| Crystal | System | Theory | Nearest-neighbor distance averaged over all atoms [angstrom] | Separation of the outermost nuclei along the surface normal [angstrom] | Lattice parameter a [angstrom] | Mean distance between the S site and its first-shell neighbors [angstrom] |
|---|---|---|---|---|---|---|
| Sb2S3 (antimony trisulfide) | two-dimensional crystal | PBEsol | 2.696 | 6.471 | 3.865 | 2.760 |